TiC53 (space group F-43m) by HSE06 hybrid DFT → theoretical energy gap 3.8 eV
Zn3BeO4 (space group P-43m) by r2SCAN+rVV10 → theoretical energy gap 2.0 eV